the product complex of the gas-phase reaction Si(CH3)2(N(CH3)2)2 + SiH(OSiH3)3 → SiH(CH3)2(N(CH3)2) + Si(OSiH3)3(N(CH3)2) (singlet; second reactant: a molecular model of a hydride; surface modeled: silica) was studied in r2SCAN-D4//ωB97X-D3(BJ) (remark: not checked against measurements), where its enthalpy change from the free reactants at 298 K equals -33.2 kJ/mol.

the association complex formed by SnCl₂ and Al(CH₃)₃ in the gas phase before they exchange ligands to yield Sn(CH₃)Cl and Al(CH₃)₂Cl (singlet spin state) was studied in r2SCAN-D4//ωB97X-D3(BJ) (remark: not checked against measurements), where its enthalpy change from the free reactants at 298 K equals -24.9 kJ/mol.

Within PBE0-D3(BJ)//ωB97X-D3(BJ), the product complex of the gas-phase reaction Si(CH3)3(N(CH3)2) + Si(O)(OSiH3)3 → Si(CH2)(CH3)2(N(CH3)2) + Si(OH)(OSiH3)3 (doublet; second reactant: a molecular model of a non-bridging oxygen, which is an Si-O radical; surface modeled: silica) (remark: not checked against measurements) is found to have an enthalpy change from the free reactants at 298 K of -139.1 kJ/mol.

Within PW6B95-D3(BJ)//ωB97X-D3(BJ), the association complex formed by GaF₃ and SiH₂Cl₂ in the gas phase before they exchange ligands to yield GaHF₂ and SiHCl₂F (singlet spin state) (remark: not checked against measurements) is found to have an enthalpy change from the free reactants at 298 K of -54.5 kJ/mol.

the exit-channel complex of the gas-phase Rh(CH₂CHCH₂)₃ + SiH₄ → Rh(CH₂CHCH₂)₂(SiH₃) + CH₃CHCH₂ silylation (singlet spin state) was studied in PW6B95-D3(BJ)//ωB97X-D3(BJ) (remark: not checked against measurements), where its enthalpy change from the free reactants at 298 K equals -78.6 kJ/mol.

Within ωB97M-V//ωB97X-D3(BJ), the product complex of the gas-phase ligand exchange Rh(C2H4)2(acac) + BH3 → RhH(C2H4)2 + BH2OC(CH3)(CHC(CH3)(O)) (singlet; acac: acetylacetonate) (remark: not checked against measurements) is found to have an enthalpy change from the free reactants at 298 K of -119.1 kJ/mol.

Within PW6B95-D3(BJ)//ωB97X-D3(BJ), an intermediate of the gas-phase abstraction RuCl2(CO)3 + H → RuCl(CO)3 + HCl (doublet, with both the old and the new bonds, off the path) (remark: not checked against measurements) is found to have an enthalpy change from the free reactants at 298 K of -175.2 kJ/mol.

the reactant complex of the gas-phase reaction Ru(EtCp)(dmpd) + Si(OH)4 → Ru(OSi(OH)3)(EtCp) + Hdmpd (singlet; second reactant: a molecular model of a silanol, in a model with no Si-H; surface modeled: silica; Hdmpd: 2,4-dimethyl-1,3-pentadiene, dmpd: 2,4-dimethylpentadienyl) was studied in PBE0-D3(BJ)//ωB97X-D3(BJ) (remark: not checked against measurements), where its enthalpy change from the free reactants at 298 K equals -38.1 kJ/mol.

the product complex of the gas-phase reaction WF6 + Si(OH)(NH2)3 → W(OSi(NH2)3)F5 + HF (singlet; second reactant: a molecular model of a silanol on nitride; surface modeled: silicon nitride) was studied in r2SCAN-D4//ωB97X-D3(BJ) (remark: not checked against measurements), where its enthalpy change from the free reactants at 298 K equals -68.2 kJ/mol.

Within ωB97M-V//ωB97X-D3(BJ), the reactant complex of the gas-phase ligand exchange SiH3N(CH3)2 + AlH(CH3)2 → SiH4 + Al(N(CH3)2)(CH3)2 (singlet spin state) (remark: not checked against measurements) is found to have an enthalpy change from the free reactants at 298 K of -101.4 kJ/mol.

the reactant complex of the gas-phase abstraction Ni(EtCp)2 + H → Ni(cyclo[C(CH2CH2)CHCHCHCH])(EtCp) + H2 (multiplicity = 2) was studied in ωB97M-V//ωB97X-D3(BJ) (remark: not checked against measurements), where its enthalpy change from the free reactants at 298 K equals -72.8 kJ/mol.

the reactant complex of the gas-phase reaction Al(CH3CH(CH3)O)(CH3)2 + Si(NH2)4 → Al(CH3CH(CH3)O)(CH3)(NH2) + Si(CH3)(NH2)3 (singlet; second reactant: a molecular model of an amino group; surface modeled: silicon nitride) was studied in PBE0-D3(BJ)//ωB97X-D3(BJ) (remark: not checked against measurements), where its enthalpy change from the free reactants at 298 K equals -120.5 kJ/mol.

Within ωB97M-V//ωB97X-D3(BJ), the complex of NbCl₄ with SiH₃Cl produced in the gas-phase abstraction reaction between NbCl₅ and SiH₃ (multiplicity = 2) (remark: not checked against measurements) is found to have an enthalpy change from the free reactants at 298 K of -218.3 kJ/mol.

the product complex of the gas-phase ligand exchange Cu(acac)2 + AlH(CH3)2 → CuH(acac) + Al(acac)(CH3)2 (doublet; acac: acetylacetonate) was studied in PW6B95-D3(BJ)//ωB97X-D3(BJ) (remark: not checked against measurements), where its enthalpy change from the free reactants at 298 K equals -167.9 kJ/mol.

the reactant-side complex on the gas-phase pathway from WCl₅ + Si(OH)(OSiH₃)₃ to W(OSi(OSiH₃)₃)Cl₄ + HCl (doublet; second reactant: a molecular model of a lone silanol; surface modeled: silica) was studied in PBE0-D3(BJ)//ωB97X-D3(BJ) (remark: not checked against measurements; strong spin-orbit coupling is left out), where its enthalpy change from the free reactants at 298 K equals -83.5 kJ/mol.

Within ωB97M-V//ωB97X-D3(BJ), the entrance-channel complex for gas-phase formation of MoO(SiCl₃)Cl₂ from MoOCl₃ and SiCl₂ by insertion (multiplicity = 2) (remark: not checked against measurements) is found to have an enthalpy change from the free reactants at 298 K of -73.6 kJ/mol.

the product complex of the gas-phase oxygen transfer Ru(C6H6) + N2O → RuO(C6H6) + N2 (spin triplet) was studied in PBE0-D3(BJ)//ωB97X-D3(BJ) (ωB97X-V for some structures) (remark: not checked against measurements), where its enthalpy change from the free reactants at 298 K equals -276.3 kJ/mol.

the reactant complex of the gas-phase reaction MoH2Cp2 + Si(OH)(OSiH3)3 → MoH(OSi(OSiH3)3)Cp2 + H2 (singlet; second reactant: a molecular model of a lone silanol; surface modeled: silica) was studied in PBE0-D3(BJ)//ωB97X-D3(BJ) (remark: not checked against measurements), where its enthalpy change from the free reactants at 298 K equals -51.2 kJ/mol.

the reactant complex of the gas-phase abstraction AlCl3 + SiH3 → AlCl2 + SiH3Cl (doublet) was studied in ωB97M-V//ωB97X-D3(BJ) (remark: not checked against measurements), where its enthalpy change from the free reactants at 298 K equals -34.7 kJ/mol.

Within PW6B95-D3(BJ)//ωB97X-D3(BJ), the reactant complex of the gas-phase abstraction CuCl + SiCl3 → Cu + SiCl4 (multiplicity = 2) (remark: not checked against measurements) is found to have an enthalpy change from the free reactants at 298 K of -125.3 kJ/mol.

the reactant complex of the gas-phase abstraction WOF4 + H → WOF3 + HF (doublet) was studied in r2SCAN-D4//ωB97X-D3(BJ) (remark: not checked against measurements; strong spin-orbit coupling is left out), where its enthalpy change from the free reactants at 298 K equals 0.6 kJ/mol.

Within ωB97M-V//ωB97X-D3(BJ), an intermediate in the gas-phase exchange of ligands between Rh(CH₂CHCH₂)₃ and BCl₃ to give Rh(CH₂CHCH₂)₂Cl and BCl₂CH₂CHCH₂ (singlet, with both the reactant and the product bonds) (remark: not checked against measurements) is found to have an enthalpy change from the free reactants at 298 K of -99.0 kJ/mol.

the pre-abstraction complex for InF₃ + CH₃ → InF₂ + CH₃F (gas phase) (multiplicity = 2) was studied in r2SCAN-D4//ωB97X-D3(BJ) (remark: not checked against measurements), where its enthalpy change from the free reactants at 298 K equals -57.2 kJ/mol.

the product complex of the gas-phase ligand exchange HfCl4 + AlI3 → HfCl3I + AlClI2 (singlet) was studied in PW6B95-D3(BJ)//ωB97X-D3(BJ) (remark: not checked against measurements), where its enthalpy change from the free reactants at 298 K equals -96.3 kJ/mol.

Within ωB97M-V//ωB97X-D3(BJ), an intermediate of the gas-phase ligand exchange Cu(iPr-amd) + Al(CH3)3 → Cu(CH3) + Al(iPr-amd)(CH3)2 (singlet, with both the old and the new bonds; iPr-amd: N,N'-diisopropylacetamidinate) (remark: not checked against measurements) is found to have an enthalpy change from the free reactants at 298 K of -226.0 kJ/mol.

Within ωB97M-V//ωB97X-D3(BJ), the entrance-channel complex of the protolysis TiF₄(g) + CH₃CH(CH₃)OH(g) → Ti(CH₃CH(CH₃)O)F₃(g) + HF(g) (singlet spin state) (remark: not checked against measurements) is found to have an enthalpy change from the free reactants at 298 K of -64.4 kJ/mol.

Within PW6B95-D3(BJ)//ωB97X-D3(BJ), an intermediate of the gas-phase protolysis RhCl(CO)2 + N2H4 → Rh(NH2NH)(CO)2 + HCl (singlet, whose only reacting bonds are the old H-N and the new Rh-N) (remark: not checked against measurements) is found to have an enthalpy change from the free reactants at 298 K of -58.9 kJ/mol.

Within PBE0-D3(BJ)//ωB97X-D3(BJ), the pre-reaction complex of the gas-phase protolysis BCl₃ + CH₃CH(CH₃)OH → BCl₂OCH(CH₃)₂ + HCl (singlet spin state) (remark: not checked against measurements) is found to have an enthalpy change from the free reactants at 298 K of -57.4 kJ/mol.

Within ωB97M-V//ωB97X-D3(BJ) (ωB97X-V for some structures), the product complex of the gas-phase oxygen transfer Ru(PhEt) + N2O → RuO(PhEt) + N2 (triplet; PhEt: ethylbenzene) (remark: not checked against measurements) is found to have an enthalpy change from the free reactants at 298 K of -296.0 kJ/mol.

the reactant complex of the gas-phase ligand exchange Ru(EtCp)2 + AlH3 → RuH(EtCp) + AlH2(EtCp) (singlet) was studied in r2SCAN-D4//ωB97X-D3(BJ) (remark: not checked against measurements), where its enthalpy change from the free reactants at 298 K equals -45.7 kJ/mol.

the gas-phase SnCl₄ + Zn(C₂H₅)₂ ligand-exchange product complex before dissociation into Sn(C₂H₅)Cl₃ and Zn(C₂H₅)Cl (singlet spin state) was studied in r2SCAN-D4//ωB97X-D3(BJ) (remark: not checked against measurements), where its enthalpy change from the free reactants at 298 K equals -143.9 kJ/mol.

an intermediate in the gas-phase exchange of ligands between NbF₅ and BH₃ to give NbHF₄ and BH₂F (singlet, with both the reactant and the product bonds) was studied in r2SCAN-D4//ωB97X-D3(BJ) (remark: not checked against measurements), where its enthalpy change from the free reactants at 298 K equals -63.4 kJ/mol.